{"formula": "4H-silicon carbide", "sg": "#186", "case": "initially P63mc, polymorph 1", "xc": "revTPSS", "remark": "doubtful: it includes the strain energy of another functional's geometry", "E − E(R3m) [meV per atom]": -0.30}
{"formula": "KNbO3", "sg": "Amm2", "case": "started as Amm2", "xc": "DFT (PBEsol)", "E − E(R3m) [meV per atom]": 0.32}
{"formula": "zinc-blende ZnS", "xc": "DFT (PBE)", "remark": "doubtful: it includes the strain energy of another functional's geometry", "E − E(R3m) [meV per atom]": -2.14}
{"formula": "germanium monotelluride", "sg": "#216", "xc": "AM05", "remark": "doubtful: it includes the strain energy of another functional's geometry", "E − E(R3m) [meV per atom]": 279.3}
{"formula": "boron nitride", "sg": "#187", "xc": "DFT (r2SCAN)", "remark": "doubtful: it includes the strain energy of another functional's geometry", "E − E(R3m) [meV per atom]": -0.15}
{"formula": "CdZnS2", "sg": "P-4m2", "xc": "DFT (PBEsol)", "E − E(R3m) [meV per atom]": -15.23}